Task: estimate the HLE16 result for monoclinic Na₂Ga₂OSe₃ (C2).
Answer: mean electronic dielectric constant ε∞ 4.030 and n∞ (orientational average) 2.007

Q: What does DFT (PBEsol) give for LaAuSi2 (R-3m)?
A: The V/N is 20.1 Å^3/atom.

Task: estimate the optB88-vdW result for trigonal CaLaPt₂As₂ (P3̄m1).
Answer: lowest zone-center optical phonon frequency (negative if imaginary) 27.98 cm^-1

Q: What does HSE06 hybrid DFT give for orthorhombic Sn₃GeO₈ (Immm) (remark: doubtful: it includes the strain energy of another functional's geometry)?
A: The formation energy referenced to the P42/mnm phases of GeO₂ and SnO₂ is 35.08 meV atom⁻¹.